LDA gives a (110)-oriented cubic CoGaGe surface in F-43m, No. 216 (5.9 Å slab) (remark: doubtful) an electronic DOS in a window of about ±0.2 eV centered on the Fermi energy of 0.890 states/eV per atom.

PBEsol gives a (110)-oriented monoclinic W4Mo3 surface in C2/m, No. 12 (4.3 Å slab) an electronic DOS in a window of about ±0.2 eV centered on the Fermi energy of 1.106 states/eV per atom.

PBEsol gives a (100)-oriented tetragonal TaGa2Al surface in I4/mmm, No. 139 (11.4 Å slab) an electronic DOS in a window of about ±0.2 eV centered on the Fermi energy of 0.384 states/eV per atom.

LDA gives the (010) surface of Ti5Sb in Cmmm (19.5 Å film) an electronic DOS in a window of about ±0.2 eV centered on the Fermi energy of 1.519 states/eV per atom.

HSE06 gives orthorhombic V3W3Cr2 in Immm, No. 71 an electronic DOS in a window of about ±0.2 eV centered on the Fermi energy of 0.458 states/eV per atom.

HSE06 gives a (110)-oriented tetragonal La5PtZn4 surface in P4/mmm, No. 123 (5.2 Å slab) an electronic DOS in a window of about ±0.2 eV centered on the Fermi energy of 0.935 states/eV per atom.

HSE12s gives the (11-20) surface of Ru2Co2NiAl5 in R-3m (6.1 Å film) an electronic DOS in a window of about ±0.2 eV centered on the Fermi energy of 0.274 states/eV per atom.

HSE06 predicts that the (001) surface of Pt3AgCu8 in C2/m (19.2 Å film) has an electronic DOS in a window of about ±0.2 eV centered on the Fermi energy of 0.217 states/eV per atom.

HSE12s predicts that a (10-10)-oriented film of Ca2Au6Sb (approximately 11 Å thick, indexed in the unit cell of the ordered structure) has an electronic DOS in a window of about ±0.2 eV centered on the Fermi energy of 0.290 states/eV per atom.

rVV10 predicts that a freestanding sheet of trigonal Nb2Se3 in P3m1, No. 156 (number of layers: 2) has an electronic DOS in a window of about ±0.2 eV centered on the Fermi energy of 0.510 states/eV per atom.

r2SCAN gives rhombohedral IrCo2NiGa4 in R-3m, No. 166 an electronic DOS in a window of about ±0.2 eV centered on the Fermi energy of 0.247 states/eV per atom, a near-EF spin polarization of 11.31 % and a highest spin moment of any atom of 1.097 μB.

optB88-vdW gives a (10-10)-oriented rhombohedral Sc4RhPd2Ag surface in R-3m, No. 166 (6.7 Å slab) an electronic DOS in a window of about ±0.2 eV centered on the Fermi energy of 0.845 states/eV per atom.

PBEsol predicts that orthorhombic La2Ni2Ga in Cmmm, No. 65 has an electronic DOS in a window of about ±0.2 eV centered on the Fermi energy of 0.736 states/eV per atom, a shear modulus (VRH average) of 24.72 GPa, a polycrystalline Young's modulus (Hill) of 66.86 GPa, a VRH Poisson's ratio of 0.352, a polycrystalline longitudinal sound velocity of 3.805 km/s and a polycrystalline shear wave velocity of 1.817 km/s.

v2-sregTM gives tetragonal TaW4Ir5 in P4/mmm, No. 123 an electronic DOS in a window of about ±0.2 eV centered on the Fermi energy of 0.516 states/eV per atom.

r2SCAN predicts that a freestanding sheet of rhombohedral BiSb2Te4 in R-3m, No. 166 (number of layers: 2) has an electronic DOS in a window of about ±0.2 eV centered on the Fermi energy of 0.415 states/eV per atom.

PBEsol predicts that a (10-11)-oriented rhombohedral RhPt surface in R-3m, No. 166 (4.7 Å slab) has an electronic DOS in a window of about ±0.2 eV centered on the Fermi energy of 1.845 states/eV per atom.

HISS predicts that a (100)-oriented orthorhombic Pt2GeSi surface in Pmc2_1, No. 26 (9.1 Å slab) has an electronic DOS in a window of about ±0.2 eV centered on the Fermi energy of 0.232 states/eV per atom.

HSE06 gives a (101)-oriented tetragonal Zr4NiCu surface in P4/mcc, No. 124 (6.0 Å slab) an electronic DOS in a window of about ±0.2 eV centered on the Fermi energy of 0.857 states/eV per atom.

LDA predicts that a (100)-oriented orthorhombic Zr3CoSi2 surface in Pnma, No. 62 (10.5 Å slab) has an electronic DOS in a window of about ±0.2 eV centered on the Fermi energy of 0.701 states/eV per atom.

r2SCAN predicts that a (100)-oriented tetragonal Pd7SnGe2 surface in I4/mmm, No. 139 (6.0 Å slab) has an electronic DOS in a window of about ±0.2 eV centered on the Fermi energy of 0.342 states/eV per atom.

PBEsol predicts that a (110)-oriented film of ThAu2In (around 12 angstroms thick, outermost gold swapped out for silver) has an electronic DOS in a window of about ±0.2 eV centered on the Fermi energy of 0.536 states/eV per atom.

r2SCAN gives a (001)-oriented film of Y5AuTe4 (approximately 9 Å thick, indexed in the unit cell of the ordered structure) an electronic DOS in a window of about ±0.2 eV centered on the Fermi energy of 0.667 states/eV per atom.

HSE06 gives tetragonal InAu2Sb in P4/mmm, No. 123 an electronic DOS in a window of about ±0.2 eV centered on the Fermi energy of 0.348 states/eV per atom and a mean magnitude of the group velocity on the Fermi surface of 11.89 10⁵ m/s.

r2SCAN gives a (110)-oriented film of RhPtPd2Ga2 (thickness: approx. 7 Å, indexing: ordered cell, substitution: In for outermost Ga) an electronic DOS in a window of about ±0.2 eV centered on the Fermi energy of 0.608 states/eV per atom.

r²SCAN+D3(BJ) gives a (11-20)-oriented 4H-silver surface in P6_3/mmc, No. 194 (7.2 Å slab) (remark: doubtful) an electronic DOS in a window of about ±0.2 eV centered on the Fermi energy of 0.203 states/eV per atom.

r2SCAN gives cubic Sc2ZnGa in Fm-3m, No. 225 an electronic DOS in a window of about ±0.2 eV centered on the Fermi energy of 0.611 states/eV per atom and a mean magnitude of the group velocity on the Fermi surface of 3.501 10⁵ m/s.

HISS predicts that Co3PdNi2 in P4/mmm has an electronic DOS in a window of about ±0.2 eV centered on the Fermi energy of 0.436 states/eV per atom, a near-EF spin polarization of -52.75 % and a highest spin moment of any atom of 2.291 μB.

PBEsol predicts that a (110)-oriented tetragonal Y5PtZn4 surface in P4/mmm, No. 123 (10.0 Å slab) has an electronic DOS in a window of about ±0.2 eV centered on the Fermi energy of 0.924 states/eV per atom.

r2SCAN gives a (11-20)-oriented film of Ag3Al (around 9 angstroms thick, outermost silver swapped out for zinc) (remark: doubtful) an electronic DOS in a window of about ±0.2 eV centered on the Fermi energy of 0.191 states/eV per atom.

r2SCAN predicts that orthorhombic Y2IrNi in Amm2, No. 38 has an electronic DOS in a window of about ±0.2 eV centered on the Fermi energy of 0.611 states/eV per atom and a mean magnitude of the group velocity on the Fermi surface of 3.998 10⁵ m/s.

TASK predicts that a (110)-oriented monoclinic La3Ru2Cu4 surface in C2/m, No. 12 (7.8 Å slab) has an electronic DOS in a window of about ±0.2 eV centered on the Fermi energy of 0.348 states/eV per atom.

HSE06 gives the (001) surface of RhSb in Pnma (12.6 Å film) an electronic DOS in a window of about ±0.2 eV centered on the Fermi energy of 0.290 states/eV per atom.